Simulation summary

We ran HSE06 on As3AlN3Sb (Cm, monoclinic) and found that its formation energy is 0.35 eV/atom.
We ran HSE06 on layered hexagonal MgMoN2 ((11-20) plane strained biaxially by +0.8%) and found that its computed band gap is 1.29 eV.
When ordered Sc0.75Al0.25N (I4/mmm, tetragonal) ((001) plane strained biaxially by -0.5%) is calculated with mBEEF, the computed smallest direct gap is 0.928 eV.
When Sc2SSe2 (Immm) is calculated with PBEsol, the elastic Debye temperature is 345.0 K.
We ran PET-OMAD-S (machine-learned potential) on Pb4CdTeSe4 (I4/m, tetragonal) and found that its lowest optical phonon at the zone centre (negative if imaginary) is 28.36 cm⁻¹.
When magnesium hexafluorotitanate (R-3, rhombohedral) is calculated with RPA@r2SCAN (remark: doubtful: it includes the strain energy of another functional's geometry), the formation energy is -3.60 eV/atom.
When intermetallic Y2GaAg (Fm-3m, cubic) is calculated with HSE06, the volume is 23.7 Å³/atom.
When Ag2AsS3 (Imm2, orthorhombic) ((100) plane strained biaxially by -1.5%) is calculated with LDA (remark: doubtful: the average over energy may be far from the value at the Fermi level itself, and can even change the other way), the density of states within about 0.2 eV of the Fermi level is 0.466 states/eV per atom.
When Cu2ZrSTe2 (C2/m) is calculated with HISS+SOC, the computed band gap is 0.93 eV.
We ran BEEF-vdW on the cesium rubidium beryllium phosphide Cs2Rb2BeP2 (R-3m, rhombohedral) and found that its formation energy is -0.38 eV/atom.
We ran PBEsol on Hf2NbSb (P4/mmm) and found that its bulk modulus is 137 GPa.
When intermetallic TiCu2 (P6/mmm, hexagonal) is calculated with EAM (force field), the lowest optical phonon at the zone centre (negative if imaginary) is -53.69 cm⁻¹.
When Sn2PbSiO8 (C2/m, monoclinic) is calculated with PBEsol, the shear modulus (Hill average) is 91.50 GPa, the Young's modulus (Hill average) is 235.8 GPa, the Poisson's ratio (Hill average) is 0.289, the longitudinal speed of sound in a polycrystal is 6.490 km/s, the transverse speed of sound in a polycrystal is 3.538 km/s and the elastic Debye temperature is 522.4 K.
When the zinc hafnium oxide Zn6HfO8 (Fm-3m, cubic) is calculated with HSE06, the bulk modulus is 151 GPa.
We ran WC on AgSn4 (I4/mmm) (remark: doubtful) and found that its density of states within about 0.2 eV of the Fermi level is 0.482 states/eV per atom.
We ran PBEsol on Zn5SeS3Te (Cm) and found that its volume is 21.4 Å³/atom.
When Ca6S5Se (C2/m, monoclinic) (at a pressure of 4 GPa) is calculated with HISS, the computed smallest direct gap is 4.342 eV.
When BaMgNa2V2O8 (P-3, trigonal) is calculated with r2SCAN+D3(BJ)-ATM, the formation energy is -2.81 eV/atom.
We ran optB86b-vdW on lutetium monoxide (P6_3/mmc, hexagonal) (lattice parameters set to ScO values) and found that its density of states within about 0.2 eV of the Fermi level is 0.263 states/eV per atom.
When barium telluride (P6_3/mmc, hexagonal) is calculated with PET-OMAD-S (machine-learned potential), the shear modulus (Hill average) is 15.69 GPa, the Young's modulus (Hill average) is 39.67 GPa, the elastic constant C11 is 40.67 GPa, the elastic constant C12 is 20.02 GPa, the elastic constant C13 is 16.47 GPa and the elastic constant C33 is 69.96 GPa.
We ran mBJ on Ruddlesden-Popper Ba2ZrO4 (I4/mmm, tetragonal) ((001) plane strained biaxially by -4.5%) and found that its computed smallest direct gap is 4.521 eV.
When Au2Al2S3Se (C2, monoclinic) (lattice parameters set to Ag2Al2S3Se values) is calculated with r²SCAN, the static dielectric constant is 10.3.
We ran PBEsol on Ti2AgGa (Fm-3m) and found that its formation energy is -0.20 eV/atom.
We ran PBEsol on intermetallic PtIn4 (Pm-3m, cubic) and found that its bulk modulus is 64 GPa.